[r2SCAN+rVV10] a free-standing (111) film of 5 cation layers cut from cubic (Fm-3m) HfO2, in-plane lattice relaxed, with areas as cut, bare, held to its symmetry (remark: not checked against measurements; keeps its phase only while its symmetry is held): effective coordination number in cation layer 1 (counted from the surface, mean of both faces) = 7.0, effective coordination number in cation layer 2 (counted from the surface, mean of both faces) = 8.0, effective coordination number in cation layer 3 (counted from the surface, mean of both faces) = 7.9
[r2SCAN+rVV10] free-standing Hf0.5Zr0.5O2 slab (parent phase: non-polar orthorhombic Pbcn, orientation: (100), cation layers: 8), indices based on a 4.9 × 5.7 × 5.2 Å unit cell, layered Hf/Zr ordering, bare surfaces (remark: not checked against measurements): effective coordination number in cation layer 1 (counted from the surface, mean of both faces) = 4.7, effective coordination number in cation layer 2 (counted from the surface, mean of both faces) = 5.9, effective coordination number in cation layer 3 (counted from the surface, mean of both faces) = 5.85, effective coordination number in cation layer 4 (counted from the surface, mean of both faces) = 5.8